Computed values

formula	system	functional	remark	result
gas-phase reaction CrI3 → CrI2 + I	-	a collision-limit estimate on CCSD(T)//PBE0-D3(BJ)	not checked against measurements; a large T1 diagnostic; the program warned about an electronic state	log10 of an upper bound on the high-pressure rate constant in s⁻¹ (200 °C) 2.7; log10 of an upper bound on the high-pressure rate constant in s⁻¹ (300 °C) 5.2; log10 of an upper bound on the high-pressure rate constant in s⁻¹ (400 °C) 6.9
gas-phase reaction ZrCl3(Me-amd) → ZrCl3 + Me-amd	Me-amd: N,N'-dimethylacetamidinato	a collision-limit estimate on ωB97M-V//PBE0-D3(BJ)	not checked against measurements; unsure, as CCSD(T) disagrees	log10 of an upper bound on the high-pressure rate constant in s⁻¹ (200 °C) -31.6; log10 of an upper bound on the high-pressure rate constant in s⁻¹ (300 °C) -22.8; log10 of an upper bound on the high-pressure rate constant in s⁻¹ (400 °C) -16.7
gas-phase reaction [Lu(OH)3]2 → 2 Lu(OH)3	-	a collision-limit estimate on r2SCAN-D4//PBE0-D3(BJ)	not checked against measurements	log10 of an upper bound on the high-pressure rate constant in s⁻¹ (200 °C) -14.0; log10 of an upper bound on the high-pressure rate constant in s⁻¹ (300 °C) -8.3; log10 of an upper bound on the high-pressure rate constant in s⁻¹ (400 °C) -4.3
the gas-phase reaction TaF4(SH) → TaF4 + SH	-	a collision-limit estimate on ωB97M-V//PBE0-D3(BJ)	not checked against measurements	log10 of an upper bound on the high-pressure rate constant in s⁻¹ (200 °C) -17.9; log10 of an upper bound on the high-pressure rate constant in s⁻¹ (300 °C) -11.7; log10 of an upper bound on the high-pressure rate constant in s⁻¹ (400 °C) -7.4
gas-phase reaction SCl2 → SCl + Cl	-	a collision-limit estimate on CCSD(T)//PBE0-D3(BJ)	not checked against measurements	log10 of an upper bound on the high-pressure rate constant in s⁻¹ (200 °C) -10.8; log10 of an upper bound on the high-pressure rate constant in s⁻¹ (300 °C) -6.1; log10 of an upper bound on the high-pressure rate constant in s⁻¹ (400 °C) -2.8
gas-phase reaction WCl3(OH)3 → WCl2(OH)3 + Cl	-	a collision-limit estimate on ωB97M-V//PBE0-D3(BJ)	not checked against measurements	log10 of an upper bound on the high-pressure rate constant in s⁻¹ (200 °C) -7.3; log10 of an upper bound on the high-pressure rate constant in s⁻¹ (300 °C) -3.1; log10 of an upper bound on the high-pressure rate constant in s⁻¹ (400 °C) -0.1
the gas-phase reaction BCl2(NC4H8) → BCl2 + NC4H8	NC4H8: pyrrolidino	a collision-limit estimate on PBE0-D3(BJ)	not checked against measurements	log10 of an upper bound on the high-pressure rate constant in s⁻¹ (200 °C) -36.0; log10 of an upper bound on the high-pressure rate constant in s⁻¹ (300 °C) -26.2; log10 of an upper bound on the high-pressure rate constant in s⁻¹ (400 °C) -19.4
gas-phase reaction Mo(PF3)4 → Mo(PF3)3 + PF3	-	a collision-limit estimate on ωB97M(2)//PBE0-D3(BJ)	not checked against measurements	log10 of an upper bound on the high-pressure rate constant in s⁻¹ (200 °C) 2.4; log10 of an upper bound on the high-pressure rate constant in s⁻¹ (300 °C) 5.2; log10 of an upper bound on the high-pressure rate constant in s⁻¹ (400 °C) 7.2
the gas-phase reaction GeCl2(OiPr)2 → GeCl(OiPr)2 + Cl	-	a collision-limit estimate on ωB97M(2)//PBE0-D3(BJ)	not checked against measurements	log10 of an upper bound on the high-pressure rate constant in s⁻¹ (200 °C) -26.1; log10 of an upper bound on the high-pressure rate constant in s⁻¹ (300 °C) -18.5; log10 of an upper bound on the high-pressure rate constant in s⁻¹ (400 °C) -13.2
gas-phase reaction [WBr5]2 → 2 WBr5	-	a collision-limit estimate on ωB97M-V//PBE0-D3(BJ)	not checked against measurements; a ground state's spin is unsure; spin-orbit coupling is treated only roughly; at the collision or kT/h limit	log10 of an upper bound on the high-pressure rate constant in s⁻¹ (200 °C) 13.0; log10 of an upper bound on the high-pressure rate constant in s⁻¹ (300 °C) 13.1
gas-phase reaction [SnCl2]2 → 2 SnCl2	-	a collision-limit estimate on PBE0-D3(BJ)	not checked against measurements	log10 of an upper bound on the high-pressure rate constant in s⁻¹ (200 °C) 6.1; log10 of an upper bound on the high-pressure rate constant in s⁻¹ (300 °C) 8.3; log10 of an upper bound on the high-pressure rate constant in s⁻¹ (400 °C) 9.8
the gas-phase reaction ReI → Re + I	-	a collision-limit estimate on PBE0-D3(BJ)	not checked against measurements; a ground state's spin is unsure	log10 of an upper bound on the high-pressure rate constant in s⁻¹ (200 °C) -10.7; log10 of an upper bound on the high-pressure rate constant in s⁻¹ (300 °C) -6.4; log10 of an upper bound on the high-pressure rate constant in s⁻¹ (400 °C) -3.4
the gas-phase reaction W(OiPr)6 → W(OiPr)5 + OiPr	-	a collision-limit estimate on r2SCAN-D4//PBE0-D3(BJ)	not checked against measurements	log10 of an upper bound on the high-pressure rate constant in s⁻¹ (200 °C) -15.0; log10 of an upper bound on the high-pressure rate constant in s⁻¹ (300 °C) -8.5; log10 of an upper bound on the high-pressure rate constant in s⁻¹ (400 °C) -4.0
gas-phase reaction GeCl2(OH2) → GeCl2 + H2O	-	a collision-limit estimate on PBE0-D3(BJ)	not checked against measurements	log10 of an upper bound on the high-pressure rate constant in s⁻¹ (200 °C) 10.8; log10 of an upper bound on the high-pressure rate constant in s⁻¹ (300 °C) 11.8; log10 of an upper bound on the high-pressure rate constant in s⁻¹ (400 °C) 12.5
gas-phase reaction [In(NCO)3]2 → 2 In(NCO)3	-	a collision-limit estimate on r2SCAN-D4//PBE0-D3(BJ)	not checked against measurements	log10 of an upper bound on the high-pressure rate constant in s⁻¹ (200 °C) -0.5; log10 of an upper bound on the high-pressure rate constant in s⁻¹ (300 °C) 2.8; log10 of an upper bound on the high-pressure rate constant in s⁻¹ (400 °C) 5.2
the gas-phase reaction [InMe2(NMe2)]2 → 2 InMe2(NMe2)	-	a collision-limit estimate on ωB97M(2)//PBE0-D3(BJ)	not checked against measurements	log10 of an upper bound on the high-pressure rate constant in s⁻¹ (200 °C) -2.7; log10 of an upper bound on the high-pressure rate constant in s⁻¹ (300 °C) 1.2; log10 of an upper bound on the high-pressure rate constant in s⁻¹ (400 °C) 3.9